We ran PBEsol on HgMg3S5Zn (space group R3m, rhombohedral) and found that its volume is 22.4 Å³/atom.
We ran SevenNet-0 (machine-learned potential) on YCuPb (space group P63/mmc) and found that its volume is 22.8 Å³/atom.